Computed values

The (010) face of Ge2Sb2Se5 (Cm) (5.6 Å thick film) was studied in GGA-PBE, where its electron affinity equals 3.46 eV.
Within r²SCAN, a sheet of MoSTe (remark: doubtful) is found to have an electron affinity of 3.47 eV.
Within DFT-LDA, the (11-20) face of Hg4ZnSeTe4 (R3m) (4.5 Å thick film) is found to have an electron affinity of 3.74 eV.
The (010) face of ordered Sn0.5Si0.5O2 (P2_1/c) (4.6 Å thick film) was studied in GGA-PBEsol, where its electron affinity equals 5.95 eV.
Within PBE0@PBE, the (010) surface of GeSiN2O (Cc) (8.5 Å film) is found to have an electron affinity of 3.32 eV.
The (001) surface of GaAlS3 (C2/m) (13.8 Å film) was studied in DFT-LDA, where its electron affinity equals 5.26 eV.
Within GGA-PBE, the (10-10) face of 2H-GaAs (3.5 Å thick film) is found to have an electron affinity of 3.34 eV. In the lab, GaAs (F-43m) shows an electron affinity of 4.07 eV (p-type).
The (0001) face of Gd2O3 (R-3c) (7.5 Å thick film) was studied in GGA-PBEsol, where its electron affinity equals 1.31 eV. As measured, Gd2O3 (Ia-3) has an electron affinity of 2.5 eV.